Within GGA-PBEsol, nitrogen at the carbon position (next to 2 Mo and 4 Ti) in TiMoC in I4̄m2, tetragonal (25% N-doped) is found to have a density of states within about 0.4 eV of the Fermi level of 0.655 states/eV per atom.